Computed values

non-crystalline InGaZnO₄, Ga atom (neighbours O at 1.82, 1.90, 1.93 and 2.16 Å; H at 1.79 Å; nearest metal Zn at 2.99 Å; 1.79 Å from the defect) at an O vacancy holding one H (charge +1; as H on metal; the missing O was bonded to 1 In, 2 Ga and 1 Zn; nearest metals Ga at 1.9 Å, Zn at 2.1 Å, In at 2.3 Å, Ga at 2.5 Å and Ga at 2.9 Å) by r²SCAN (remark: such values missed their lab check; a learned potential made the glass) => quadrupole coupling C_Q of ⁷¹Ga 20.3 MHz, field-gradient asymmetry η 0.70
amorphous HfO₂ with 6.7 OH per 100 Å² of surface, reaction Hf(NMe2)4 → HfC8H24N4(H)* (in which the surface's O-H bond parts, with what it took from the surface in brackets; Hf(NMe2)4 = tetrakis(dimethylamido)hafnium) at a full inhibitor layer of 1,2,4-triazole (bound by triazole + OH* → C2H2N3* + H2O; 4.2 per nm²), less one molecule per cell,, supercell area 1.19 nm², p_gas = 10 Pa by transition-state theory on HSE06-D3(BJ)//r2SCAN+rVV10 (remark: not checked against measurements; one patch of a glass that a learned potential made; with estimated vibrations) => log10 of the forward rate per site in s⁻¹, ignoring the reverse reaction (250 °C) 4.1
a-Al₂O₃ functionalized with OH at 7.2 groups/nm², surface O atom (bonded to H and 2 Al; donating an H bond to O; 3.1 Å below the adsorbate-free surface's top heavy atom) beside intact adsorbed NH, areal coverage of 0.90 per square nanometer by HSE06 ΔSCF on r2SCAN+rVV10 geometries (remark: one small patch, and a learned potential made the glass; the surface is metastable, as it has a lower form; at best metastable, as a reacted form is lower; a bond of the surface opens) => core-level O 1s binding energy (from the vacuum level of the adsorbate-free surface, calibrated to one measured line) 537.02 eV, core-level O 1s binding-energy shift (relative to the substrate's own line) 1.03 eV
bare (110) face of molybdenum, reaction MoOF4 → MoOF3* + F*, supercell area 1.12 nm², p_gas = 10 Pa by transition-state theory on r2SCAN+rVV10 (remark: this method missed its lab check on sticking probabilities; an upper limit; no saddle was found) => log10 of the net rate per site in s⁻¹, ignoring competing reactions (150 °C) 4.3, log10 of the net rate per site in s⁻¹, ignoring competing reactions (250 °C) 4.2, log10 of the net rate per site in s⁻¹, ignoring competing reactions (350 °C) 4.2, log10 of the net rate per site in s⁻¹, ignoring competing reactions (450 °C) 4.2